Computed values

technetium manganese boride Tc₄Mn₃B₃ (space group No. 36) | PBE | highest spin magnetic moment among all atomic sites 1.650 μB
ruthenium mercury carbide Ru₃HgC (space group No. 221), -2% axial strain in the [110] direction | PBEsol (remark: doubtful) | highest spin magnetic moment among all atomic sites 0.001 μB | E(ε) − E(0) 5.185 meV/atom | σ_uniaxial (tensile > 0) -6.229 GPa
manganese(II) selenide (space group No. 166), under biaxial strain of +2% in the (0001) plane | vdW-DF | highest spin magnetic moment among all atomic sites 4.383 μB
Gd-La-Ir-Pb compound Gd₃La₅Ir₂Pb₂ (space group No. 216) | PBE+U | highest spin magnetic moment among all atomic sites 6.970 μB
Gd-Pd-Cd compound GdPd₂Cd₄ (space group No. 136) | PBE+U | highest spin magnetic moment among all atomic sites 6.930 μB
strontium lanthanum vanadium oxide Sr₃LaV₂O₉ (space group No. 194) | r2SCAN | highest spin magnetic moment among all atomic sites 0.440 μB
lutetium chromium boride LuCrB₄ (space group No. 55) | PBE | highest spin magnetic moment among all atomic sites 0.950 μB
manganese iron bromide MnFeBr₄, sheet, uniaxial ΔL/L0 = +4% along the in-plane direction orthogonal to a shortest lattice vector | HSE06 | highest spin magnetic moment among all atomic sites 4.523 μB